formula	symmetry	functional	remark	result
Ta4WCr3N4	Amm2	WC	-	density of states within about 0.4 eV of the Fermi level 0.339 states/eV per atom
NbMnGa	#107	r²SCAN	doubtful: it relaxed to a cell whose proportions differ from the given one's by over 8%	magnetic moment 0.5 μB/atom